Computed values

r²SCAN with HSE06 band edges gives ScPd3 on GaAs(110) (remark: this method failed its lab check) an n-type Schottky barrier height of 0.82 eV and a p-type Schottky barrier height of 0.41 eV. r²SCAN+rVV10 predicts that Ni3S2(10-11) [R32] on CaSe(100) [Fm-3m] (remark: this method failed a lab check: work of separation) has a work of separation of 1.21 J/m^2. DFT-r2SCAN gives TiNiGa on GaAs(110) an areal energy density of the interface of 0.84 J/m^2. r²SCAN+rVV10 gives the Ag(001)–Sc2Si2O7(110) interface (remark: this method failed a lab check: a work of adhesion's change between two substrates) a work of separation of 0.59 J/m^2, a metal–substrate work of adhesion Wa (not exceeding 2σ_metal) of 0.59 J/m^2 and a contact angle (CA) of 123 degrees. r²SCAN+rVV10 with HSE06 band edges predicts that the Ir(001)–LiNbO3(11−20) interface has an n-type Schottky barrier height of 1.35 eV. DFT-r2SCAN predicts that Er3Si5 on Si(110), with N segregated at the interface has an areal energy density of the interface of -0.01 J/m^2. DFT-HSE06 gives In in place of Al or Ga at the interface of Al0.5Ga0.5As on GaAs(001) (1.56×10¹⁴ per cm²) a segregation energy E_seg from the GaAs interior of -0.04 eV, a segregation energy E_seg from the Al0.5Ga0.5As interior of 0.02 eV, an energy change on moving the impurity from the interior of GaAs to the interior of Al0.5Ga0.5As of -0.06 eV and a band offset shift (Al0.5Ga0.5As − GaAs) of 0.00 eV. DFT-r2SCAN gives TaNi2 on Si(110) an areal energy density of the interface of -0.17 J/m^2.